Relaxed structures from a DFT study of these cases:
- the sublimation Ga2(C5H10N)2(Me)4(s) → Ga2(C5H10N)2(Me)4(g) (C5H10N has SMILES [NH-]C1CCCC1); molecular crystal, hypothetical packing copied from the Al analogue
- the sublimation 1/2 Ga2(C5H10N)2(Me)4(s) → GaC7H16N(g) (C5H10N has SMILES [NH-]C1CCCC1); molecular crystal, hypothetical packing copied from the Al analogue
- gaseous Ga2(C5H10N)2(Me)4 in the saturated vapor over solid Ga2(C5H10N)2(Me)4 (C5H10N has SMILES [NH-]C1CCCC1); molecular crystal, hypothetical packing copied from the Al analogue
- gaseous GaC7H16N in the saturated vapor over solid Ga2(C5H10N)2(Me)4 (C5H10N has SMILES [NH-]C1CCCC1); molecular crystal, hypothetical packing copied from the Al analogue
- gaseous Ga2(C5H10N)2(Me)4 (C5H10N has SMILES [NH-]C1CCCC1); hypothetical packing copied from the Al analogue
- gaseous GaC7H16N, the monomer of Ga2(C5H10N)2(Me)4 (C5H10N has SMILES [NH-]C1CCCC1); hypothetical packing copied from the Al analogue

They can include metastable forms, forms that only their symmetry keeps from distorting, and reference structures, such as a clean host or a free molecule. Many lattices were held, and may come from another functional.

The crystal (GaC7H16N), relaxed in rev-vdW-DF2 with the lattice free:
{"group": "P2_1", "cell": {"a": 11.892, "b": 12.056, "c": 11.917, "beta": 90.04}, "sites": [["C", "2a", 0.0097, 0.031, 0.6988], ["C", "2a", 0.033, 0.3562, 0.2042], ["C", "2a", 0.0491, 0.3324, 0.8369], ["C", "2a", 0.0602, 0.9175, 0.7279], ["C", "2a", 0.0672, 0.557, 0.2011], ["C", "2a", 0.0942, 0.6028, 0.6255], ["C", "2a", 0.1196, 0.847, 0.4064], ["C", "2a", 0.1238, 0.4442, 0.1786], ["C", "2a", 0.163, 0.668, 0.9508], ["C", "2a", 0.1784, 0.0562, 0.1228], ["C", "2a", 0.1962, 0.2787, 0.4889], ["C", "2a", 0.2013, 0.9434, 0.0664], ["C", "2a", 0.2062, 0.1446, 0.033], ["C", "2a", 0.229, 0.1661, 0.4384], ["C", "2a", 0.2709, 0.0824, 0.9385], ["C", "2a", 0.2959, 0.1056, 0.5327], ["C", "2a", 0.2964, 0.3071, 0.5652], ["C", "2a", 0.3012, 0.9694, 0.9892], ["C", "2a", 0.3222, 0.195, 0.622], ["C", "2a", 0.3335, 0.5858, 0.4518], ["C", "2a", 0.373, 0.3971, 0.9045], ["C", "2a", 0.3765, 0.8048, 0.6777], ["C", "2a", 0.4072, 0.6531, 0.1188], ["C", "2a", 0.4334, 0.6926, 0.7029], ["C", "2a", 0.44, 0.3337, 0.2283], ["C", "2a", 0.4524, 0.9138, 0.3336], ["C", "2a", 0.4664, 0.8938, 0.7032], ["C", "2a", 0.4905, 0.2206, 0.1968], ["Ga", "2a", 0.092, 0.8053, 0.2479], ["Ga", "2a", 0.2484, 0.6952, 0.0914], ["Ga", "2a", 0.2506, 0.5564, 0.5932], ["Ga", "2a", 0.4054, 0.4432, 0.7483], ["H", "2a", 0.0019, 0.8214, 0.8737], ["H", "2a", 0.0141, 0.5796, 0.1281], ["H", "2a", 0.0353, 0.3242, 0.9279], ["H", "2a", 0.0374, 0.5841, 0.555], ["H", "2a", 0.0431, 0.5248, 0.3775], ["H", "2a", 0.0611, 0.5612, 0.7009], ["H", "2a", 0.068, 0.2856, 0.2514], ["H", "2a", 0.0719, 0.6764, 0.9649], ["H", "2a", 0.0732, 0.096, 0.6834], ["H", "2a", 0.0778, 0.9258, 0.4274], ["H", "2a", 0.0803, 0.4173, 0.822], ["H", "2a", 0.0869, 0.8717, 0.6526], ["H", "2a", 0.087, 0.7825, 0.4632], ["H", "2a", 0.0909, 0.6929, 0.6406], ["H", "2a", 0.0919, 0.0629, 0.1555], ["H", "2a", 0.1164, 0.2737, 0.8141], ["H", "2a", 0.1199, 0.2705, 0.5416], ["H", "2a", 0.1282, 0.9203, 0.0136], ["H", "2a", 0.1294, 0.1833, 0.9997], ["H", "2a", 0.1359, 0.9284, 0.7805], ["H", "2a", 0.1558, 0.1183, 0.409], ["H", "2a", 0.1583, 0.4377, 0.093], ["H", "2a", 0.1777, 0.583, 0.9199], ["H", "2a", 0.1789, 0.3432, 0.4256], ["H", "2a", 0.1859, 0.7265, 0.8835], ["H", "2a", 0.1956, 0.4359, 0.2371], ["H", "2a", 0.197, 0.6256, 0.2869], ["H", "2a", 0.2091, 0.3753, 0.6943], ["H", "2a", 0.2103, 0.8567, 0.423], ["H", "2a", 0.2155, 0.0705, 0.865], ["H", "2a", 0.2355, 0.064, 0.1956], ["H", "2a", 0.2469, 0.0367, 0.5687], ["H", "2a", 0.257, 0.2126, 0.0686], ["H", "2a", 0.2655, 0.1862, 0.695], ["H", "2a", 0.2836, 0.1792, 0.3647], ["H", "2a", 0.2878, 0.8752, 0.196], ["H", "2a", 0.2965, 0.4375, 0.9368], ["H", "2a", 0.3038, 0.6241, 0.7893], ["H", "2a", 0.3039, 0.8136, 0.735], ["H", "2a", 0.3113, 0.5262, 0.3852], ["H", "2a", 0.3152, 0.6703, 0.4213], ["H", "2a", 0.3169, 0.9041, 0.9262], ["H", "2a", 0.3431, 0.8096, 0.5915], ["H", "2a", 0.3454, 0.1277, 0.9087], ["H", "2a", 0.3597, 0.3068, 0.9083], ["H", "2a", 0.3649, 0.3213, 0.2813], ["H", "2a", 0.3685, 0.3312, 0.5116], ["H", "2a", 0.3734, 0.0686, 0.499], ["H", "2a", 0.3779, 0.9765, 0.0416], ["H", "2a", 0.3861, 0.9739, 0.3113], ["H", "2a", 0.4089, 0.1904, 0.6545], ["H", "2a", 0.4124, 0.3814, 0.1545], ["H", "2a", 0.4217, 0.8296, 0.3146], ["H", "2a", 0.4243, 0.6449, 0.2094], ["H", "2a", 0.4251, 0.5802, 0.4645], ["H", "2a", 0.4269, 0.1561, 0.1798], ["H", "2a", 0.4276, 0.5735, 0.0783], ["H", "2a", 0.4305, 0.964, 0.7504], ["H", "2a", 0.4431, 0.4177, 0.9612], ["H", "2a", 0.4565, 0.728, 0.8793], ["H", "2a", 0.4643, 0.7167, 0.0848], ["H", "2a", 0.4646, 0.9189, 0.4251], ["H", "2a", 0.4872, 0.6689, 0.6309], ["H", "2a", 0.4988, 0.429, 0.3746], ["N", "2a", 0.1472, 0.648, 0.2201], ["N", "2a", 0.2207, 0.8526, 0.1465], ["N", "2a", 0.2764, 0.398, 0.6452], ["N", "2a", 0.3532, 0.6016, 0.7223]]}

A free molecule (14 C, 2 Ga, 32 H and 2 N atoms), relaxed in rev-vdW-DF2:
50
pbc="F F F"
H -3.865 -3.857 -1.96
H -2.795 -4.42 -0.676
H -2.044 -4.186 -3.479
H -0.974 -4.547 -2.12
H 4.073 3.49 2.212
H 4.295 1.763 2.501
H 2.449 3.468 3.972
H 2.576 1.709 4.069
H -3.068 -2.169 0.139
H -3.451 -1.559 -1.486
H -0.006 -2.446 -2.845
H -1.593 -1.8 -3.329
H 3.404 1.575 0.27
H 2.563 3.134 0.404
H 0.314 1.9 3.219
H 0.719 3.348 2.266
H -0.676 -2.327 -0.456
H 1.705 0.504 1.708
H -2.763 2.466 1.574
H -3.751 1.291 0.677
H -2.721 2.444 -0.206
H -0.826 -0.358 3.14
H -1.819 -1.527 2.249
H -0.067 -1.443 1.952
H 0.906 0.824 -3.833
H 1.895 1.997 -2.935
H 0.122 2.16 -2.956
H 2.118 -1.93 -1.568
H 3.109 -0.757 -0.681
H 1.798 -1.624 0.155
H -1.691 0.1 -1.756
H 0.266 2.425 0.021
C -2.89 -3.679 -1.483
C -1.712 -3.82 -2.496
C 3.539 2.53 2.272
C 2.43 2.548 3.37
C -2.789 -2.244 -0.923
C -1.074 -2.424 -2.577
C 2.811 2.205 0.95
C 1.104 2.371 2.614
C -1.335 -1.822 -1.189
C 1.493 1.54 1.382
C -2.778 1.807 0.692
C -0.964 -0.839 2.159
C 0.95 1.433 -2.917
C 2.085 -1.147 -0.795
N -1.082 -0.378 -1.078
N 0.468 1.466 0.331
Ga -1.285 0.51 0.747
Ga 0.83 0.297 -1.301

A free molecule (14 C, 2 Ga, 32 H and 2 N atoms), relaxed in rev-vdW-DF2:
50
pbc="F F F"
H -3.679 -3.964 -2.119
H -2.4 -4.481 -1.018
H -2.049 -3.819 -3.867
H -0.818 -4.34 -2.714
H 4.057 3.376 2.424
H 4.242 1.622 2.499
H 2.428 3.231 4.171
H 2.66 1.482 4.195
H -2.917 -2.361 0.02
H -3.417 -1.644 -1.529
H 0.001 -2.102 -3.109
H -1.635 -1.486 -3.441
H 3.293 1.778 0.283
H 2.383 3.248 0.698
H 0.376 1.518 3.412
H 0.601 3.09 2.61
H -0.545 -2.296 -0.699
H 1.757 0.416 1.673
H -3.787 0.948 0.99
H -2.876 2.261 0.206
H -2.83 2.075 1.976
H -0.647 -0.773 3.111
H -1.602 -1.898 2.128
H 0.125 -1.656 1.772
H 0.628 1.34 -3.745
H 1.585 2.468 -2.759
H -0.192 2.5 -2.673
H 2.154 -1.564 -1.9
H 3.108 -0.439 -0.917
H 1.907 -1.497 -0.139
H -1.789 0.184 -1.653
H 0.11 2.422 0.304
C -2.682 -3.697 -1.738
C -1.619 -3.603 -2.878
C 3.5 2.429 2.395
C 2.437 2.334 3.535
C -2.679 -2.317 -1.054
C -1.053 -2.173 -2.798
C 2.713 2.264 1.082
C 1.087 2.12 2.825
C -1.275 -1.759 -1.335
C 1.463 1.467 1.486
C -2.848 1.523 1.023
C -0.799 -1.146 2.086
C 0.683 1.837 -2.764
C 2.11 -0.887 -1.033
N -1.114 -0.323 -1.066
N 0.389 1.448 0.483
Ga -1.277 0.332 0.859
Ga 0.733 0.511 -1.296

A free molecule (7 C, 1 Ga, 16 H and 1 N atoms), relaxed in rev-vdW-DF2:
25
pbc="F F F"
H 1.565 0.188 0.941
H 2.699 3.764 -0.627
H 3.498 2.595 -1.695
H 3.465 2.308 0.066
H -0.003 2.869 -2.975
H -0.301 1.113 -2.993
H -1.194 2.148 -1.859
H -1.04 -3.602 1.274
H -1.899 -2.985 -0.138
H -2.23 -2.004 2.596
H -2.965 -1.354 1.128
H 0.321 -2.298 -0.803
H 0.868 -2.21 0.884
H -1.602 0.556 1.739
H -0.349 -0.481 2.459
H -0.968 -0.215 -0.524
N 0.875 0.383 0.214
Ga 1.19 1.722 -0.995
C 2.886 2.691 -0.786
C -0.217 1.997 -2.343
C -1.264 -2.684 0.71
C -2.001 -1.624 1.589
C 0.019 -1.992 0.21
C -1.071 -0.401 1.624
C -0.282 -0.484 0.304

A free molecule (7 C, 1 Ga, 16 H and 1 N atoms), relaxed in rev-vdW-DF2:
25
pbc="F F F"
H 0.908 1.513 0.497
H -3.644 0.054 1.957
H -2.4 -1.174 1.603
H -3.15 -0.265 0.274
H -2.224 3.488 2.177
H -1.507 2.632 3.554
H -0.449 3.407 2.344
H 1.91 -1.09 -3.304
H 0.43 -1.908 -2.793
H 3.08 -2.013 -1.433
H 1.641 -2.984 -1.121
H -0.222 0.397 -2.382
H 1.431 0.851 -1.905
H 1.543 -1.685 0.911
H 2.494 -0.373 0.187
H -0.456 -0.971 -0.333
N 0.137 0.844 0.472
Ga -1.379 1.178 1.445
C -2.789 -0.187 1.311
C -1.384 2.846 2.482
C 1.252 -1.264 -2.44
C 1.997 -1.951 -1.252
C 0.681 0.039 -1.863
C 1.68 -1.095 -0.008
C 0.418 -0.291 -0.381
